A Ga atom (bonded to 4 O; 3.61 Å from the defect) at an O vacancy (charge 0; the missing O was bonded to 3 Ga; nearest metals Ga at 1.5 Å, Ga at 1.7 Å, Ga at 1.9 Å, Ga at 3.6 Å and Ga at 3.6 Å) in indium gallium oxide (amorphous, 1 In per 5 Ga) was studied in r2SCAN meta-GGA (remark: such values missed their lab check; a learned potential made the glass), where its quadrupole coupling C_Q of ⁷¹Ga equals -17.3 MHz and its field-gradient asymmetry η equals 0.14. A Ga atom (bonded to 5 O; to 4 O without the defect; 3.58 Å from the defect) at interstitial H (charge -1; as H on metal; nearest metals Ga at 1.6 Å, In at 2.1 Å, Zn at 2.9 Å, Zn at 3.4 Å and Zn at 3.4 Å) in a-InGaZnO (In:Ga:Zn = 1:2:1) was studied in LAK on r2SCAN geometries (remark: such values missed their lab check; a learned potential made the glass; usually not the lowest form at this charge; includes a lasting rearrangement of the glass; the sign means little, as η is near 1), where its quadrupole coupling C_Q of ⁷¹Ga equals -16.2 MHz. A Ga atom (bonded to 5 O at 1.87 to 2.02 Å) in amorphous In-Ga oxide (In:Ga = 1:1) (defect-free, quenched sample 8) was studied in r2SCAN with semicore states (remark: such values missed their lab check; a learned potential made the glass), where its quadrupole coupling C_Q of ⁷¹Ga equals 16.7 MHz. A Ga atom (bonded to 4 O; 3.93 Å from the defect) at an O vacancy (charge 0; the missing O was bonded to 3 Ga; nearest metals Ga at 1.4 Å, Ga at 1.7 Å, Ga at 2.4 Å, Ga at 3.5 Å and In at 3.6 Å) in a-InGaZnO (In:Ga:Zn = 1:4:1) was studied in r2SCAN meta-GGA (remark: such values missed their lab check; a learned potential made the glass), where its quadrupole coupling C_Q of ⁷¹Ga equals -16.9 MHz and its field-gradient asymmetry η equals 0.74. Within r2SCAN meta-GGA, a Ga atom (bonded to 4 O; 3.16 Å from the defect) at an O vacancy holding one H (charge -1; as H on metal; the missing O was bonded to 1 Ga and 3 Zn; nearest metals Ga at 1.6 Å, Zn at 1.8 Å, Zn at 2.1 Å, Zn at 2.7 Å and Ga at 3.2 Å) in gallium zinc oxide (amorphous, 1 Ga per 5 Zn) (remark: such values missed their lab check; a learned potential made the glass; metals trap two of the electrons, and in HSE06 such forms are almost never as stable as charge +1) is found to have a quadrupole coupling C_Q of ⁷¹Ga of 16.4 MHz and a field-gradient asymmetry η of 0.55. Within HSE06 on r2SCAN geometries, a Ga atom (bonded to 4 O; 3.91 Å from the defect) at an O vacancy with one H 3.4 Å away (charge -1; as H on metal; the missing O was bonded to 3 In and 1 Ga; the metals nearest to the vacant site are Ga at 1.5 Å, Zn at 1.9 Å, Ga at 2.2 Å, Zn at 3.2 Å and Ga at 3.3 Å) in amorphous InGaZnO4 (remark: such values missed their lab check; a learned potential made the glass; metals trap two of the electrons, and in HSE06 such forms are almost never as stable as charge +1) is found to have a quadrupole coupling C_Q of ⁷¹Ga of 22.5 MHz. A Ga atom (bonded to 4 O; 3.68 Å from the defect) at interstitial H (charge +1; as a hydroxyl; nearest metals Ga at 2.3 Å, Ga at 2.6 Å, Ga at 2.7 Å, Ga at 3.1 Å and Ga at 3.3 Å) in amorphous Ga-Zn oxide (Ga:Zn = 2:1) was studied in r2SCAN meta-GGA (remark: such values missed their lab check; a learned potential made the glass; includes a lasting rearrangement of the glass), where its quadrupole coupling C_Q of ⁷¹Ga equals -11.7 MHz and its field-gradient asymmetry η equals 0.85. Within LAK on r2SCAN geometries, a Ga atom (bonded to 4 O at 1.80 to 1.87 Å) (the higher in coupling of 2 such) in amorphous Ga-Zn oxide (Ga:Zn = 1:1) (defect-free, quenched sample 7) (remark: such values missed their lab check; a learned potential made the glass) is found to have a quadrupole coupling C_Q of ⁷¹Ga of -11.9 MHz. Within r2SCAN with semicore states, a Ga atom (bonded to 5 O at 1.83 to 2.14 Å) in gallium zinc oxide (amorphous, 5 Ga per 1 Zn) (no defects, quench #7) (remark: such values missed their lab check; a learned potential made the glass) is found to have a quadrupole coupling C_Q of ⁷¹Ga of -18.8 MHz. A Ga atom (bonded to 4 O at 1.85 to 1.92 Å) in indium gallium oxide (amorphous, 2 In per 1 Ga) (no defects, quench #5) was studied in LAK on r2SCAN geometries (remark: such values missed their lab check; a learned potential made the glass), where its quadrupole coupling C_Q of ⁷¹Ga equals 18.9 MHz. A Ga atom (bonded to 5 O; 3.07 Å from the defect) at interstitial H (charge +1; as a hydroxyl; nearest metals Zn at 2.6 Å, Ga at 2.8 Å, In at 2.8 Å, In at 2.8 Å and Ga at 2.9 Å) in amorphous In-Ga-Zn oxide (In:Ga:Zn = 2:1:3) was studied in LAK on r2SCAN geometries (remark: such values missed their lab check; a learned potential made the glass; includes a lasting rearrangement of the glass), where its quadrupole coupling C_Q of ⁷¹Ga equals -4.2 MHz. A Ga atom (bonded to 4 O; 3.73 Å from the defect) at interstitial H (charge +1; as a hydroxyl; nearest metals Ga at 2.2 Å, Ga at 2.4 Å, Ga at 2.7 Å, Ga at 2.7 Å and Ga at 2.8 Å) in indium gallium oxide (amorphous, 1 In per 2 Ga) was studied in r2SCAN meta-GGA (remark: such values missed their lab check; a learned potential made the glass; includes a lasting rearrangement of the glass; the sign means little, as η is near 1), where its quadrupole coupling C_Q of ⁷¹Ga equals -9.9 MHz and its field-gradient asymmetry η equals 0.94. Within r2SCAN meta-GGA, a Ga atom (bonded to 4 O; 3.65 Å from the defect) at an O vacancy holding one H (charge -1; as H on metal; the missing O was bonded to 2 In and 2 Ga; nearest metals Ga at 1.8 Å, In at 2.3 Å, In at 2.6 Å, Ga at 3.4 Å and Ga at 3.5 Å) in indium gallium oxide (amorphous, 3 In per 1 Ga) (remark: such values missed their lab check; a learned potential made the glass; the structure isn't a minimum in HSE06; it may ionize in a larger cell; metals trap two of the electrons, and in HSE06 such forms are almost never as stable as charge +1; includes a lasting rearrangement of the glass) is found to have a quadrupole coupling C_Q of ⁷¹Ga of 21.8 MHz and a field-gradient asymmetry η of 0.48. A Ga atom (bonded to 4 O; 3.77 Å from the defect) at interstitial H (charge +1; as a hydroxyl; nearest metals Ga at 2.4 Å, Ga at 2.5 Å, Ga at 2.7 Å, Ga at 3.0 Å and Ga at 3.5 Å) in amorphous-phase Ga2O3 was studied in LAK on r2SCAN geometries (remark: such values missed their lab check; a learned potential made the glass; includes a lasting rearrangement of the glass), where its quadrupole coupling C_Q of ⁷¹Ga equals 19.9 MHz. A Ga atom (bonded to 5 O; to 4 O without the defect; 3.64 Å from the defect) at an O vacancy holding one H (charge +1; as H on metal; the missing O was bonded to 2 In, 1 Ga and 1 Zn; nearest metals Ga at 2.1 Å, In at 2.2 Å, Zn at 2.3 Å, In at 2.9 Å and Ga at 3.5 Å) in a-InGaZnO (In:Ga:Zn = 2:3:1) was studied in r2SCAN meta-GGA (remark: such values missed their lab check; a learned potential made the glass; the sign means little, as η is near 1), where its quadrupole coupling C_Q of ⁷¹Ga equals 10.3 MHz and its field-gradient asymmetry η equals 0.96. Within r2SCAN meta-GGA, a Ga atom (bonded to 4 O; 3.98 Å from the defect) at interstitial H (charge -1; as a hydroxyl; nearest metals Zn at 2.7 Å, Ga at 2.7 Å, Ga at 2.9 Å, In at 2.9 Å and Ga at 3.2 Å) in a-InGaZnO (In:Ga:Zn = 1:3:2) (remark: such values missed their lab check; a learned potential made the glass; metals trap two of the electrons, and in HSE06 such forms are almost never as stable as charge +1) is found to have a quadrupole coupling C_Q of ⁷¹Ga of -11.9 MHz and a field-gradient asymmetry η of 0.41.